First-principles data

With MS1, we obtain for Ca replacing Ba (CaBa) (8-fold site) in Ba6Ni5O15 [R32] (1/6 substitution) a M_tot per cell of 2 Bohr magnetons and a highest spin moment of any atom of 1.651 Bohr magnetons.